First-principles data

formula & space group & method & result \\
\hline
ScGdBa3S6 & R-3c, No. 167 & r2SCAN+rVV10 & Sc–S nearest-neighbor distance 2.59 Å; Gd–S nearest-neighbor distance 2.78 Å; Ba–S nearest-neighbor distance 3.15 Å \\
Na3CmCl6 & R3 & r2SCAN+rVV10 & μ_Cm 6.67 Bohr magnetons \\
ordered ZrNi2In0.5Al0.5 & P-3m1, No. 164 & DFT-r2SCAN & In 5p PDOS per atom integrated over occupied states 2.6; In 5p-band center vs. E_F (occupied states) -2.98 eV; Al 3p PDOS per atom integrated over occupied states 2.5; Al 3p-band center vs. E_F (occupied states) -2.91 eV \\
Y7IrSe5 & Cmc21 & r2SCAN+rVV10 & average partial charge on yttrium by Bader partitioning 1.61 e; average partial charge on iridium by Bader partitioning -3.19 e; average partial charge on selenium by Bader partitioning -1.62 e \\
CoFe2 & P4/mmm, No. 123 & DFT-r2SCAN & V/N 11 Å³/atom \\
C8H15N3O3S & P-1, No. 2 & r2SCAN+rVV10 & formation energy -0.2 eV atom⁻¹ \\
Li2PbMnI6 & R3 & r2SCAN+U+rVV10 & VB1–VB2 splitting in the spin channel of the VBM 0.02 eV \\
OsCsH2Br8 & P-1, No. 2 & r2SCAN+rVV10 & electron effective mass along the a axis 1.5 m_e; electron m* at 18° relative to the a–b plane normal 20 m_e; electron effective mass at 29° from the normal to the ac plane 34 m_e \\
V6IrAs & Pm-3 & DFT-r2SCAN & intensity reflection coefficient at 450 nm 63 %; intensity reflection coefficient at 550 nm 65 %; intensity reflection coefficient at 633 nm 67 %; intensity reflection coefficient at 650 nm 68 % \\
Mn12Ge5 & R32, No. 155 & DFT-r2SCAN & formation energy -0.1 eV atom⁻¹ \\
Pt2Nb5Ti & P-4m2, No. 115 & DFT-r2SCAN & V/N 17 Å³/atom \\
ZnRhY2 & Amm2, No. 38 & DFT-r2SCAN & width of the energy range where the principal components of Re ε differ in sign 0.00 eV; average interband dielectric loss factor ε″ over the 800–2500 nm band 47 \\
ZnRh2Sr & R-3m, No. 166 & DFT-r2SCAN & Rh 4d PDOS per atom integrated over occupied states 8.6; Rh 4d-band center vs. E_F (occupied states) -2.15 eV; Zn 3d PDOS per atom integrated over occupied states 10; Zn 3d-band center vs. E_F (occupied states) -7.00 eV \\
C5H8NO8PSr2 & P-1, No. 2 & r2SCAN+rVV10 & compression modulus 30 GPa \\
RuBiBa2O6 & Fm-3m, No. 225 & DFT-r2SCAN & VB1–VB2 splitting in the spin channel of the VBM 0.01 eV \\
Au2GeSb & R-3m, No. 166 & DFT-r2SCAN & formation energy 0.1 eV atom⁻¹ \\
TlCuTe & P-6m2 & r2SCAN+rVV10 & principal component of the electric field gradient at the thallium site -2.03 ×10²¹ V/m²; electric field gradient asymmetry η at the thallium nucleus 0.00; principal component of the electric field gradient at the copper site 7.96 ×10²¹ V/m²; electric field gradient asymmetry η at the copper nucleus 0.00; abs(C_Q) for Cu 42.3 MHz; highest NQR transition frequency for Cu 21.2 MHz \\
TaZnSr2O6 & P21/c, No. 14 & DFT-r2SCAN & average Bader volume of Sr 15.8 Å³; average Bader volume of Zn 7.9 Å³; average Bader volume of Ta 8.8 Å³; average Bader volume of O 12.9 Å³ \\
Sr3Ca3As4P2 & P-62m & r2SCAN+rVV10 & compression modulus 50 GPa \\
Co3Ga2Ge & Cmmm & DFT-r2SCAN & C_abs/V of a small sphere in water (400–700 nm) 18 μm²/μm³; C_abs/V of a small sphere in water (700–1350 nm) 9.9 μm²/μm³ \\
ZnNi6P & R-3m, No. 166 & DFT-r2SCAN & worst-axis ρ_0λ 10.5 ×10⁻¹⁶ Ω m² \\
IrGa2Al6 & P-62m & DFT-r2SCAN & intensity reflection coefficient at 450 nm 67 %; intensity reflection coefficient at 550 nm 67 %; intensity reflection coefficient at 633 nm 65 %; intensity reflection coefficient at 650 nm 64 % \\
Ir2NiCo2 & P-1, No. 2 & DFT-r2SCAN & Co 3d PDOS per atom integrated over occupied states 7.7; Co 3d-band center vs. E_F (occupied states) -2.78 eV; Ni 3d PDOS per atom integrated over occupied states 8.8; Ni 3d-band center vs. E_F (occupied states) -2.29 eV; Ir 5d PDOS per atom integrated over occupied states 8.0; Ir 5d-band center vs. E_F (occupied states) -3.82 eV \\
Al4Au3MgCa2 & P-4m2, No. 115 & DFT-r2SCAN & intensity reflection coefficient at 450 nm 45 %; intensity reflection coefficient at 550 nm 58 %; intensity reflection coefficient at 633 nm 69 %; intensity reflection coefficient at 650 nm 70 % \\